According to r²SCAN with HSE06 band edges, interstitial molybdenum in triclinic Y2MoO3(SeO3)3 (P-1) has a unpaired electrons (charge -2) of 0.00 and a unpaired electrons (charge -3) of 1.